DFT results

[HSE] hexagonal VNi7 [No. 187] (remark: doubtful: a missing or small moment may come from starting with too little spin, or none): arithmetic mean of the Voigt and Reuss shear moduli = 78.41 GPa, modulus of elasticity (Hill average) = 210.8 GPa, elastic stiffness constant C11 = 352.5 GPa, elastic stiffness constant C12 = 174.9 GPa, elastic stiffness constant C13 = 143.0 GPa, elastic stiffness constant C33 = 407.3 GPa
[rev-vdW-DF2] trigonal In5Ga3Te4Se4 [No. 156], ε_biax = -1% in the (0001) plane: mean atomic volume = 31 Å³/atom
[OFR2] tetragonal TaV7 [No. 139]: DOS near EF (about ±0.2 eV) = 1.691 states/eV per atom
[LDA] Fe3Al [Fm-3m], -2% biaxial strain in the (111) plane: theoretical energy gap = 0.0 eV [measured: unstrained Fe3Al (Fm-3m): band gap = 0 eV (metallic, no gap)]
[PET-MAD-S 1.6 (machine-learned potential)] rhombohedral Pb7S6Te [No. 166]: lowest ω_opt(Γ) (< 0 if imaginary) = 22.68 cm-1
[PET-OMat-S (machine-learned potential)] cubic Sr2AgBi [No. 225]: mean atomic volume = 33 Å³/atom
[SevenNet-0 (machine-learned potential)] rhombohedral Be3CdHg3S7 [No. 160], uniaxial strain ∥ [0001]: -0.5%: strain energy = 0.154 meV atom⁻¹, uniaxial stress σ (positive in tension) = -0.473 GPa
[TASK] PbCO3 [Pmmn], at 8 GPa: theoretical energy gap = 4.8 eV [measured: PbCO3 (Pnma) at ambient pressure: band gap = 4.4 eV]
[MACE-MPA-0 (machine-learned potential)] monoclinic Mn4Fe8NiPd [No. 5]: arithmetic mean of the Voigt and Reuss shear moduli = 73.62 GPa, modulus of elasticity (Hill average) = 182.8 GPa, isotropic Poisson ratio (VRH) = 0.241, speed of sound (longitudinal, polycrystalline) = 5.073 km s⁻¹, polycrystalline shear wave velocity = 2.962 km s⁻¹, θD from elastic constants = 430.1 K
[GGA-PBEsol] orthorhombic Mg2Pb3Se3S2 [No. 44], uniaxial strain ∥ [100]: +1.5%: mean atomic volume = 24 Å³/atom
[GGA-PBEsol] triclinic Pd2TeSeS2 [No. 1], P1 site ordering, fraction of unlike pairs = 44%: ΔEf = -0.3 eV atom⁻¹
[GGA-PBEsol] orthorhombic Cu3InSn3Bi [No. 25]: mean atomic volume = 22 Å³/atom
[PBEsol+DMFT] 2H-CuAlO2 [No. 194]: theoretical energy gap = 4.0 eV
[rev-vdW-DF2] triclinic ZrSnPt2Se8 [No. 1], ε_biax = +2% in the (001) plane: strain energy = 4.377 meV atom⁻¹, mean biaxial stress (tension positive) = 1.531 GPa
[rVV10] monoclinic C8H8N2O2 [No. 15], at 4.5 GPa: me* = 1.43 m₀
[GGA-PBEsol] hexagonal VGaO3 [No. 194]: reflectance at 589 nm = 15.10 %, optical constant n at 589 nm = 2.230, absorption index k at 589 nm = 0.273, optical constant n at 193 nm = 2.381, absorption index k at 193 nm = 1.319